{"formula": "Al2Cu", "sg": "P-3m1", "case": "+1.5% uniaxial strain along [1-100], other dimensions held", "xc": "EAM (force field)", "remark": "doubtful: it relaxed to a cell whose proportions differ from the given one's by over 8%", "min. optical phonon freq. at Γ (imag. as negative) [cm^-1]": 138.8}
{"formula": "WMoSe6", "sg": "P4/mmm", "xc": "r²SCAN", "mean density of states in a window of roughly ±0.2 eV centred on EF [states/eV per atom]": 0.714}
{"formula": "Tl2Ti2V2O11", "sg": "C2/m", "xc": "r²SCAN", "net magnetization [μB/atom]": 0.10}
{"formula": "Nb2W2S7Se", "sg": "Pm", "xc": "PBE+D3(BJ)", "ΔEf [eV atom⁻¹]": -1.00}
{"formula": "NiCu3", "sg": "Fm-3m", "xc": "LDA", "ΔEf [eV atom⁻¹]": 0.05}
{"formula": "Li3AgO3", "sg": "P42/mnm", "xc": "LDA+U", "min. optical phonon freq. at Γ (imag. as negative) [cm^-1]": 83.86}
{"formula": "CoSnH3", "sg": "Cmcm", "case": "+1.5% uniaxial strain along [001]", "xc": "PBE+D3(BJ)", "mean density of states in a window of roughly ±0.2 eV centred on EF [states/eV per atom]": 0.395, "strain energy [meV per atom]": 0.496, "uniaxial stress σ (positive in tension) [GPa]": 1.257}
{"formula": "WO3 (tungsten trioxide)", "sg": "Pm-3m", "case": "-4.5% uniaxial strain along [001]", "xc": "HSE06@PBE", "calculated band gap Eg [eV]": 2.08, "experimental value": "unstrained WO3 (monoclinic, P21/c): band gap 2.8 eV"}